{"compound": "smithsonite (ZnCO3)", "space_group": "R-3c", "method": "an optimally tuned hybrid (PBE-based)", "tuned share of exact exchange at short range [%]": 31.5, "spread of the Wannier function that it's tuned on [Å²]": 0.98}